First-principles data

* Ca2AlVO5 (Cm): hybrid DFT (HSE06) ε∞ 3.70, RI 1.92, double refraction 0.198, R (below Eg) 0.100, electronic polarisability 12.2 Å³ per formula unit